DFT results

Crystal, Space group, Functional, ΔHf [eV per atom]
UNiSi, Pnma, DFT (r2SCAN), -0.53